1. otherwise H-saturated Si(110) surface, band of the Ge-H stretch of GeH bonded to Ge and two Si (one mode per cell) at the reacting site after the step AsH3(g) → AsH2* + H* (at two bonded surface atoms (bare Ge and bare Ge)), computational cell 1.3 nm² in area: rev-vdW-DF2 (remark: the product may have lower forms) mean internuclear distance r of the bonds taking part in the stretch 1.557 Å
2. chlorine-covered germanium (001) 2×1 surface, reaction GeH4(g) + Cl* → GeH3* + HCl(g) (exchange with a surface group; the two bonds swap partners) at a surface Ge atom, slab model with a 2.56 nm² lateral cell: transition-state theory on ωB97M-V//r²SCAN+rVV10 (remark: not checked against measurements) log10 of the reaction rate per free site in s⁻¹ from the gas at 1 Torr and 300 °C -9.2, log10 of the reaction rate per free site in s⁻¹ from the gas at 1 Torr and 400 °C -7.4, log10 of the reaction rate per free site in s⁻¹ from the gas at 1 Torr and 500 °C -6.0
3. intergranular diffusion of Br along the Σ5 (310)[001] symmetrical tilt boundary in fcc Rh: PBEsol (remark: the same calculation in r2SCAN missed its lab check) activation energy for diffusion along [001] (including any defect formation energy) 1.74 eV, activation energy for diffusion along [1-30] (including any defect formation energy) 1.72 eV, activation energy difference relative to bulk diffusion, along the easiest direction -1.60 eV, minimum Q<sub>gb</sub> plus segregation energy, relative to lattice diffusion -3.05 eV
4. ferroelectric t-PbZr<sub>0.5</sub>Ti<sub>0.5</sub>O<sub>3</sub>(001) (P4mm) between (001)-oriented vanadium plates with no voltage across them, 16 cation planes thick, ending in (Zr,Ti)O2 below and PbO above, ordered alloy, bcc V strained to fit the film, single domain, polarized away from the top interface, at the interface that the polarization points away from: r²SCAN+rVV10 (remark: not checked against measurements; the electrode is strained by up to 5.3%; an interface reacted) distance between the film's outermost cation plane and the first electrode plane 2.33 Å, rumpling of the electrode's first atomic plane 0.08 Å, net Bader charge on the half of the electrode adjacent to the interface 9.16 e/nm², mean QTAIM charge of the outermost O atoms in the film -1.35 e, maximum protrusion of film oxygen beyond the film's outermost cations 2.03 Å
5. chlorinated alpha-Al<sub>2</sub>O<sub>3</sub> (0001) with 5.1 terminal Cl per nm² plus 5.1 bridging OH per nm², surface O atom (bonded to 3 Al, and to Si of the adsorbate; 2.6 Å below the adsorbate-free surface's top heavy atom) beside the adsorbed product of the step O-H* + SiH2(NEt2)2 → O-SiH2(NEt2)* + HNEt2, coverage = 0.73/nm2: r²SCAN on r²SCAN+rVV10 geometries (remark: the product may have lower forms) net Bader charge of the oxygen atom in the ground state -1.67 e, final-state partial charge on O from Bader analysis, including the charge of the core hole -0.97 e
6. ZrN (space group Fm-3m, cubic), randomly distributed substitutional W on Zr sites, 2.9 defects per 100 lattice sites, i.e. 6% of the Zr sublattice, static lattice, directionally averaged: PBEsol + Kubo-Greenwood residual resistivity ρ<sub>0</sub> 18.4 μΩ-cm, residual electrical resistivity normalized by defect concentration 6.4 μΩ cm per % of sites
7. amorphous oxide of In and Zn in the atomic ratio 5:1, O atom (bonded to 3 In; to 4 In without the defect; 2.97 Å from the defect) at interstitial H (charge -1; as a hydroxyl; nearest metals In at 2.7 Å, In at 2.7 Å, In at 2.9 Å, In at 3.3 Å and In at 3.3 Å): r2SCAN (remark: not checked against measurements; a learned potential made the glass; metals trap two of the electrons, and in HSE06 such forms are almost never as stable as charge +1; includes a lasting rearrangement of the glass; without the cell's charged background, about 0.2 eV higher per unit of positive charge; with the core hole its sign may differ) ΔE<sub>B</sub>(O 1s, initial state) with respect to the pristine-film O average -0.28 eV, initial-state contribution to the O 1s binding energy shift, referenced to the same atom with no defect present 0.02 eV
8. boundary diffusion of Bi in fcc Ir along the Σ11 (113)[1-10] symmetric tilt boundary: RPBE (remark: the same calculation in r2SCAN missed its lab check) ΔE<sub>sub</sub> of Bi relative to the most stable Bi state there 0.26 eV, excess energy of the Bi_Ir–V_Ir defect complex over the most favorable Bi state there 0.00 eV
9. solid Cu(tfac)2, molecular solid, space group: P-1, formula units per primitive cell: 1: PBE0-D4//rev-vdW-DF2 (remark: the same calculation in rev-vdW-DF2 missed its lab check on differences between like compounds; melting and decomposition are ignored; this method overstates metal-organics' vapor pressures, on average over tenfold; a very soft mode may overstate the entropy and pressure) common logarithm of the equilibrium vapor pressure in Pa at 25 °C -1.7, common logarithm of the equilibrium vapor pressure in Pa at 75 °C 1.2
10. monoclinic ZrO<sub>2</sub>, substitutional carbon impurity at the oxygen site next to a substitutional scandium impurity at the zirconium site, charge +1, spin 1, on the O site with 3 Zr at a mean 2.09 Å, about C1 symmetry, nucleus: O with 1 Sc at 2.19 Å and 3 Zr at 2.19 to 2.24 Å, 2.68 Å from the atom with the most spin: DD-PBE0 on HSE06 geometries a<sub>iso</sub>(¹⁷O) -7.88 MHz, uniaxial hyperfine constant b of the oxygen-17 nucleus (A∥ = a + 2b) -2.43 MHz, nuclear quadrupole coupling constant of ¹⁷O -0.66 MHz, ∫(ρ↑ − ρ↓) dV over the atom's Voronoi cell 0.040 electrons
11. Al (space group Fm-3m, cubic), kink in the [011]-oriented step on the (100) surface, for the aluminum atom having 9 neighbors in a 3.41 Å radius, on the unreconstructed high-index (11 -2 1) face with one kink every 8.5 Å and 10.4 Å wide terraces: PBEsol outward relaxation perpendicular to the vicinal surface relative to the bulk-terminated position 0.12 Å, mean bond-length relaxation (d − d<sub>bulk</sub>)/d<sub>bulk</sub> 1.0 %
12. clean C54-TiSi<sub>2</sub>(001), surface Ti atom (bonded to 8 Si, and to Si of the adsorbate; level with the adsorbate-free surface's top heavy atom; one of 2 alike) beside reacted SiCl2 (split into Si (on Si and Ti) and 2 × Cl (on Ti)), coverage = 0.64/nm2: RPBE ΔSCF on r²SCAN+rVV10 geometries (remark: its lab check passed, but had no case like this; the thin slab distorts; the surface is metastable, as it has a lower form; its calibration, in a metal, may not carry over; other products may be lower) Ti 2p3/2 BE (vs. E<sub>F</sub>, one-point calibration to experiment) 453.89 eV